amorphous SiO2 with 4.1 OH per nm², reaction O-H* + Ru(tmm)(CO)3 → O-Ru(CO)3(tmm·H)* (Ru(tmm)(CO)3 = tricarbonyl(trimethylenemethane)ruthenium) at a full inhibitor layer of trimethoxy(propyl)silane (bound by Si(nPr)(OMe)3 + H* → SiC5H13O2* + CH4O; 2.8 per nm²), 1.45 nm² cell, gas at 10 Pa by transition-state theory on ωB97M-V//r2SCAN+rVV10 (remark: not checked against measurements; an upper limit; from a constrained structure, not a true saddle; one patch of a glass that a learned potential made; the slab has a lower form; the true top may be higher; with estimated vibrations) -> log10 of the rate constant of the reaction from the adsorbed state in s⁻¹ (250 °C) -7.4
amorphous Al2O3 with 7.2 OH per nm², reaction [C4H12NSi]* + Mo(PhEt)2 → [C4H12NSi]Mo(PhEt)* + PhEt (Mo(PhEt)2 = bis(ethylbenzene)molybdenum) at a full inhibitor layer of bis(dimethylamino)dimethylsilane (bound by SiMe2(NMe2)2 + H* → SiC4H12N* + C2H7N; 1.8 per nm²), less one molecule per cell,, 1.11 nm² cell, gas at 10 Pa by transition-state theory on optB88-vdW//r2SCAN+rVV10 (remark: not checked against measurements; crowded by its periodic images; from a constrained structure, not a true saddle; one patch of a glass that a learned potential made; the slab has a lower form; with estimated vibrations) -> log10 of the rate constant of the reaction from the adsorbed state in s⁻¹ (250 °C) -16.8
clean (0001) facet of Ru, reaction HfCp(NMe2)3 → Hf(C5H5)(NMe2)2* + NMe2* (HfCp(NMe2)3 = (cyclopentadienyl)tris(dimethylamido)hafnium) at a full inhibitor layer of trimethylamine (bound by NMe3 → C3H8N* + ½ H2; 3.2 per nm²), less one molecule per cell,, 1.57 nm² cell, gas at 10 Pa by transition-state theory on optB88-vdW//r2SCAN+rVV10 (remark: not checked against measurements; an unconfirmed saddle; the inhibitors move aside, over an unknown barrier; with estimated vibrations) -> log10 of the rate constant of the reaction from the adsorbed state in s⁻¹ (250 °C) -11.3
NH$_{2}$/NH-terminated amorphous Si$_{3}$N$_{4}$ (4.3 NH$_{2}$/nm², 4.3 NH/nm²), reaction Mo(CO)6 → MoC6O6(NH2)* (in which the surface's Si-N bond parts, with what it took from the surface in brackets) at a full inhibitor layer of butylamine (bound by BuNH2 → C4H11N*; 1.7 per nm²), less one molecule per cell,, 1.16 nm² cell, gas at 10 Pa by transition-state theory on HSE06-D3(BJ)//r2SCAN+rVV10 (remark: not checked against measurements; its edge-sharing tetrahedra may be unusually reactive; one patch of a glass that a learned potential made; the slab has a lower form; with estimated vibrations) -> log10 of the rate constant of the reaction from the adsorbed state in s⁻¹ (250 °C) -1.3
amorphous HfO2 with 6.7 OH per nm², reaction O-[C4H12NSi]* + Hf(NEtMe)4 → O-Hf(NEtMe)3* + [C4H12NSi]NEtMe (Hf(NEtMe)4 = tetrakis(ethylmethylamido)hafnium) at a full inhibitor layer of bis(dimethylamino)dimethylsilane (bound by SiMe2(NMe2)2 + H* → SiC4H12N* + C2H7N; 1.7 per nm²), less one molecule per cell,, 1.19 nm² cell, gas at 10 Pa by transition-state theory on HSE06-D3(BJ)//r2SCAN+rVV10 (remark: not checked against measurements; crowded by its periodic images; from a constrained structure, not a true saddle; one patch of a glass that a learned potential made; with estimated vibrations) -> log10 of the rate constant of the reaction from the adsorbed state in s⁻¹ (250 °C) -4.4